DFT results

1. hexagonal scandium palladium germanide ScPdGe in P-62m: r2SCAN B0 132 GPa